DFT results

r²SCAN predicts that Ag6Ge2O7 (P2_1, #4) (+2% axial strain along [001] at fixed cross-section) has an energy relative to the unstrained cell of 1.420 meV/atom and a uniaxial stress, positive in tension of 1.534 GPa. PET-MAD-S 1.6 (machine-learned potential) gives B2 HfRu (+1.5% axial strain in the [111] direction) an energy relative to the unstrained cell of 1.798 meV/atom and a uniaxial stress, positive in tension of 2.316 GPa. DFT-LDA predicts that 1T-HfSe2 (P-3m1, #164) (+4.5% axial strain in the [1-100] direction) has an energy relative to the unstrained cell of 17.05 meV/atom and a uniaxial stress, positive in tension of 5.216 GPa. GGA-PBEsol gives CaCdNb4O12 (C2/m, #12) (-1.5% axial strain in the [010] direction) an energy relative to the unstrained cell of 1.676 meV/atom and a uniaxial stress, positive in tension of -2.641 GPa.